First-principles data

We ran ωB97X-D3(BJ) on gaseous AlMe2(acac)⁺ (doublet, cation of: (acetylacetonato)dimethylaluminium) and found that its ∠O–Al–O is 99 degrees.